[hybrid DFT (HSE06)] alpha-Al2O3 (R-3c), Ge on Al's site next to interstitial H, in its lowest form at each charge (remark: not checked against measurements): formation energy relative to the unstrained crystal at -1.5% hydrostatic volume strain, charge -2, Fermi energy at the valence band edge = 450 meV, formation energy relative to the unstrained crystal at +1.5% hydrostatic volume strain, charge -2, Fermi energy at the valence band edge = -444 meV, formation energy at -2% (001) biaxial strain relative to the unstrained crystal, charge state -2, Fermi level at the valence band maximum = 929 meV, formation energy at +2% (001) biaxial strain relative to the unstrained crystal, charge state -2, Fermi level at the valence band maximum = -1366 meV, ΔE^f (q = -2, EF = Ev, σ ∥ [100], ε = -1%) = 157 meV, ΔE^f (q = -2, EF = Ev, σ ∥ [100], ε = +1%) = -246 meV
[hybrid DFT (HSE06)] 4H-silicon carbide (P63mc, hexagonal), P incorporated on the C sublattice, energetically preferred configuration in each charge state (remark: not checked against measurements): formation energy relative to the unstrained crystal at -1.5% hydrostatic volume strain, charge +1, Fermi energy at the valence band edge = 253 meV, formation energy relative to the unstrained crystal at +1.5% hydrostatic volume strain, charge +1, Fermi energy at the valence band edge = -246 meV, formation energy at -2% (001) biaxial strain relative to the unstrained crystal, charge state +1, Fermi level at the valence band maximum = 703 meV, formation energy at +2% (001) biaxial strain relative to the unstrained crystal, charge state +1, Fermi level at the valence band maximum = -489 meV, ΔE^f (q = +1, EF = Ev, σ ∥ [100], ε = -1%) = 187 meV, ΔE^f (q = +1, EF = Ev, σ ∥ [100], ε = +1%) = -82 meV
[RPBE] α-iron, substitutional Ag atom (remark: this method missed its lab check): ΔEf at a hydrostatic volume change ΔV/V0 = -1.5% = 192 meV, ΔEf at a hydrostatic volume change ΔV/V0 = +1.5% = -196 meV, change in defect formation energy at -2% biaxial strain in the (110) plane = 297 meV, change in defect formation energy at +2% biaxial strain in the (110) plane = -288 meV, ΔE^f (σ ∥ [100], ε = -1%) = 38 meV, ΔE^f (σ ∥ [100], ε = +1%) = -40 meV
[DFT (PBEsol)] alpha-molybdenum disilicide, In incorporated on the Mo sublattice (remark: not checked against measurements): ΔEf at a hydrostatic volume change ΔV/V0 = -1.5% = 226 meV, ΔEf at a hydrostatic volume change ΔV/V0 = +1.5% = -227 meV, change in defect formation energy at -2% biaxial strain in the (001) plane = 571 meV, change in defect formation energy at +2% biaxial strain in the (001) plane = -683 meV, ΔE^f (σ ∥ [100], ε = -1%) = 105 meV, ΔE^f (σ ∥ [100], ε = +1%) = -125 meV
[hybrid DFT (HSE06)] β-Ga2O3 (C2/m), Ta on Ga's site, in its lowest form at each charge (remark: not checked against measurements): formation energy relative to the unstrained crystal at -1.5% hydrostatic volume strain, charge +2, Fermi energy at the valence band edge = 107 meV, formation energy relative to the unstrained crystal at +1.5% hydrostatic volume strain, charge +2, Fermi energy at the valence band edge = -105 meV, formation energy at -2% (001) biaxial strain relative to the unstrained crystal, charge state +2, Fermi level at the valence band maximum = 156 meV, formation energy at +2% (001) biaxial strain relative to the unstrained crystal, charge state +2, Fermi level at the valence band maximum = 28 meV, ΔE^f (q = +2, EF = Ev, σ ∥ [100], ε = -1%) = -4 meV, ΔE^f (q = +2, EF = Ev, σ ∥ [100], ε = +1%) = 8 meV
[hybrid DFT (HSE06)] beta-Si3N4 (P63/m), Mg on Si's site next to a vacancy of N, in its lowest form at each charge (remark: not checked against measurements): formation energy relative to the unstrained crystal at -1.5% hydrostatic volume strain, charge -1, Fermi energy at the valence band edge = 67 meV, formation energy relative to the unstrained crystal at +1.5% hydrostatic volume strain, charge -1, Fermi energy at the valence band edge = -87 meV, formation energy at -2% (001) biaxial strain relative to the unstrained crystal, charge state -1, Fermi level at the valence band maximum = -110 meV, formation energy at +2% (001) biaxial strain relative to the unstrained crystal, charge state -1, Fermi level at the valence band maximum = -105 meV, change in defect formation energy at -1% strain under uniaxial stress along [100] for charge state -1, most favorable orientation, Fermi level at the VBM = -46 meV, change in defect formation energy at +1% strain under uniaxial stress along [100] for charge state -1, most favorable orientation, Fermi level at the VBM = -68 meV
[hybrid DFT (HSE06)] gallium arsenide, complex of H in an interstitial position and B incorporated on the Ga sublattice, energetically preferred configuration in each charge state: formation energy relative to the unstrained crystal at -1.5% hydrostatic volume strain, charge -1, Fermi energy at the valence band edge = -93 meV, formation energy relative to the unstrained crystal at +1.5% hydrostatic volume strain, charge -1, Fermi energy at the valence band edge = 85 meV, change in defect formation energy at -2% biaxial strain in the (001) plane, most favorable orientation, charge state -1, Fermi level at the VBM = -231 meV, change in defect formation energy at +2% biaxial strain in the (001) plane, most favorable orientation, charge state -1, Fermi level at the VBM = -15 meV, change in defect formation energy at -1% strain under uniaxial stress along [110] for charge state -1, most favorable orientation, Fermi level at the VBM = -127 meV, change in defect formation energy at +1% strain under uniaxial stress along [110] for charge state -1, most favorable orientation, Fermi level at the VBM = -36 meV
[hybrid DFT (HSE06)] monoclinic zirconia, Ga incorporated on the Zr sublattice, energetically preferred configuration in each charge state (remark: not checked against measurements): formation energy relative to the unstrained crystal at -1.5% hydrostatic volume strain, charge -1, Fermi energy at the valence band edge = -34 meV, formation energy relative to the unstrained crystal at +1.5% hydrostatic volume strain, charge -1, Fermi energy at the valence band edge = 45 meV, formation energy at -2% (001) biaxial strain relative to the unstrained crystal, charge state -1, Fermi level at the valence band maximum = -159 meV, formation energy at +2% (001) biaxial strain relative to the unstrained crystal, charge state -1, Fermi level at the valence band maximum = 129 meV, ΔE^f (q = -1, EF = Ev, σ ∥ [100], ε = -1%) = 16 meV, ΔE^f (q = -1, EF = Ev, σ ∥ [100], ε = +1%) = -13 meV
[DFT (PBEsol)] Ag (Fm-3m), vanadium (V, which isn't a vacancy) on Ag's site (remark: this method missed its lab check): ΔEf at a hydrostatic volume change ΔV/V0 = -1.5% = -10 meV, ΔEf at a hydrostatic volume change ΔV/V0 = +1.5% = 9 meV, change in defect formation energy at -2% biaxial strain in the (111) plane = -7 meV, change in defect formation energy at +2% biaxial strain in the (111) plane = 28 meV, ΔE^f (σ ∥ [100], ε = -1%) = -1 meV, ΔE^f (σ ∥ [100], ε = +1%) = 0 meV
[hybrid DFT (HSE06)] ordered Hf0.5Zr0.5O2 (Pc, monoclinic), native O interstitial, atomically ordered alloy, global-minimum geometry for each charge state q (remark: not checked against measurements): formation energy change ΔE_form of the defect in charge state 0 for a -1.5% hydrostatic change in cell volume = 130 meV, formation energy change ΔE_form of the defect in charge state 0 for a +1.5% hydrostatic change in cell volume = -131 meV, ΔE_form (-2% biaxial strain, (001) plane, q = 0) = 70 meV, ΔE_form (+2% biaxial strain, (001) plane, q = 0) = -73 meV, formation energy change ΔE_form of the defect in charge state 0 (uniaxial stress ∥ [100], -1% strain) = 19 meV, formation energy change ΔE_form of the defect in charge state 0 (uniaxial stress ∥ [100], +1% strain) = -18 meV
[hybrid DFT (HSE06)] wurtzite AlN (P63mc), Mg on Al's site next to a vacancy of N, in its lowest form at each charge (remark: not checked against measurements): formation energy relative to the unstrained crystal at -1.5% hydrostatic volume strain, charge +1, Fermi energy at the valence band edge = 130 meV, formation energy relative to the unstrained crystal at +1.5% hydrostatic volume strain, charge +1, Fermi energy at the valence band edge = -138 meV, formation energy at -2% (001) biaxial strain relative to the unstrained crystal, charge state +1, Fermi level at the valence band maximum = 93 meV, formation energy at +2% (001) biaxial strain relative to the unstrained crystal, charge state +1, Fermi level at the valence band maximum = -189 meV, change in defect formation energy at -1% strain under uniaxial stress along [100] for charge state +1, most favorable orientation, Fermi level at the VBM = 13 meV, change in defect formation energy at +1% strain under uniaxial stress along [100] for charge state +1, most favorable orientation, Fermi level at the VBM = -34 meV
[DFT (PBEsol)] alpha-titanium (P63/mmc, hexagonal), substitutional Cu atom (remark: this method missed its lab check): ΔEf at a hydrostatic volume change ΔV/V0 = -1.5% = -70 meV, ΔEf at a hydrostatic volume change ΔV/V0 = +1.5% = 67 meV, change in defect formation energy at -2% biaxial strain in the (001) plane = -124 meV, change in defect formation energy at +2% biaxial strain in the (001) plane = 92 meV, ΔE^f (σ ∥ [100], ε = -1%) = -15 meV, ΔE^f (σ ∥ [100], ε = +1%) = 18 meV
[DFT (PBEsol)] theta-TaN (P-6m2), Al on Ta's site (remark: not checked against measurements): ΔEf at a hydrostatic volume change ΔV/V0 = -1.5% = -69 meV, ΔEf at a hydrostatic volume change ΔV/V0 = +1.5% = 56 meV, change in defect formation energy at -2% biaxial strain in the (001) plane = -190 meV, change in defect formation energy at +2% biaxial strain in the (001) plane = 104 meV, ΔE^f (σ ∥ [100], ε = -1%) = -22 meV, ΔE^f (σ ∥ [100], ε = +1%) = 30 meV
[hybrid DFT (HSE06)] silicon, substitutional Se atom, energetically preferred configuration in each charge state: formation energy relative to the unstrained crystal at -1.5% hydrostatic volume strain, charge +2, Fermi energy at the valence band edge = 52 meV, formation energy relative to the unstrained crystal at +1.5% hydrostatic volume strain, charge +2, Fermi energy at the valence band edge = -52 meV, formation energy at -2% (001) biaxial strain relative to the unstrained crystal, charge state +2, Fermi level at the valence band maximum = 267 meV, formation energy at +2% (001) biaxial strain relative to the unstrained crystal, charge state +2, Fermi level at the valence band maximum = 240 meV, ΔE^f (q = +2, EF = Ev, σ ∥ [110], ε = -1%) = 166 meV, ΔE^f (q = +2, EF = Ev, σ ∥ [110], ε = +1%) = 57 meV
[hybrid DFT (HSE06)] zinc oxide, As incorporated on the O sublattice, energetically preferred configuration in each charge state (remark: not checked against measurements): formation energy change ΔE_form of the defect in charge state 0 for a -1.5% hydrostatic change in cell volume = 228 meV, formation energy change ΔE_form of the defect in charge state 0 for a +1.5% hydrostatic change in cell volume = -224 meV, ΔE_form (-2% biaxial strain, (001) plane, q = 0) = 226 meV, ΔE_form (+2% biaxial strain, (001) plane, q = 0) = -400 meV, strain-induced shift in formation energy for the lowest-energy defect orientation, uniaxial stress along [100], -1% strain, q = 0 = 4 meV, strain-induced shift in formation energy for the lowest-energy defect orientation, uniaxial stress along [100], +1% strain, q = 0 = -60 meV
[hybrid DFT (HSE06)] gallium nitride, Fe in an interstitial position, energetically preferred configuration in each charge state (remark: not checked against measurements): formation energy relative to the unstrained crystal at -1.5% hydrostatic volume strain, charge +2, Fermi energy at the valence band edge = 237 meV, formation energy relative to the unstrained crystal at +1.5% hydrostatic volume strain, charge +2, Fermi energy at the valence band edge = -230 meV, formation energy at -2% (001) biaxial strain relative to the unstrained crystal, charge state +2, Fermi level at the valence band maximum = 671 meV, formation energy at +2% (001) biaxial strain relative to the unstrained crystal, charge state +2, Fermi level at the valence band maximum = -346 meV, change in defect formation energy at -1% strain under uniaxial stress along [100] for charge state +2, most favorable orientation, Fermi level at the VBM = 179 meV, change in defect formation energy at +1% strain under uniaxial stress along [100] for charge state +2, most favorable orientation, Fermi level at the VBM = -49 meV